Q: What does DFT (PBEsol) give for B2SbAs (Cm) (Cm order with 44% unlike pairs)?
A: The volume is 15.6 Å³ per atom.

Task: estimate the PBEsol+DMFT result for V5Co (Cmmm).
Answer: largest lasting moment of a d shell in the paramagnet 0.235 μB, largest instantaneous moment of a d shell 1.908 μB and mass enhancement of the quasiparticles 1.314

Task: estimate the PBEsol+DMFT result for TiNiAl₆ (C2/m) (ordering with C2/m symmetry, 83% of pairs unlike).
Answer: largest lasting moment of a d shell in the paramagnet 0.159 μB, largest instantaneous moment of a d shell 1.671 μB and mass enhancement of the quasiparticles 1.132

Q: What does DFT-LDA give for Cd₃Hg₂ZnTe₆ (Cm) (remark: doubtful: it includes the strain energy of another functional's geometry)?
A: The energy of formation is -0.20 eV per atom.

Task: estimate the PBEsol+DMFT result for CrFCl₂ (Immm).
Answer: largest lasting moment of a d shell in the paramagnet 3.009 μB and largest instantaneous moment of a d shell 3.146 μB

Q: What does PBEsol+D3(BJ) give for CdI2-type SiS2 (P-3m1)?
A: The bulk modulus is 58 GPa.

Task: estimate the r2SCAN meta-GGA result for Ni₄InSn₂Sb (Pmm2) (in the unit cell of Au₄InSn₂Sb) (remark: doubtful: a control may not isolate what it is meant to, or may not be quite as described).
Answer: density of states within about 0.2 eV of the Fermi level 0.897 states/eV per atom

Q: What does PET-OMAD-S+D3(BJ) (machine-learned potential) give for BaSrCa₄P₂Bi₂ (I4mm) (remark: without LO-TO splitting)?
A: The top optical phonon is 356 cm⁻¹.